Calculated properties

We ran rev-vdW-DF2 on the Ti(CH₃)Cl/TiSi₂(021) adsorption system (C49 phase, Si outermost layer, axes ordered a < c < b) and found that its shortest Ti–Si bond length between adsorbate and surface is 2.52 Å, its shortest titanium-titanium bond from adsorbate to surface is 2.82 Å, its shortest C–Si bond length between adsorbate and surface is 1.97 Å, its intramolecular Ti–C bond length of the adsorbed species is 2.46 Å, its maximum C-H bond length within the adsorbate is 1.11 Å and its intramolecular Ti–Cl bond length of the adsorbed species is 2.25 Å.